| crystal | case | method | remark | result |
|---|---|---|---|---|
| gaseous BCl(NH3) | name: amminechloroboron | CCSD(T)//ωB97X-D3(BJ) | not checked against measurements; the ion is at best metastable | VDE of the anion (dissociated into weakly bound fragments) 1.66 eV |
| gas-phase reaction Rh(iPr-amd)(C2H4)2 + NH3 → Rh(NH2)(C2H4)2 + HiPr-amd | iPr-amd: N,N'-diisopropylacetamidinato | PBE0-D3(BJ) | - | transition-state imaginary wavenumber (magnitude) 1142 cm-1; r‡(N···H), breaking 1.294 angstrom; r‡(Rh···N), breaking 3.060 angstrom; d(N-H) of the forming bond in the transition state 1.272 angstrom; d(Rh-N) of the forming bond in the transition state 2.059 angstrom |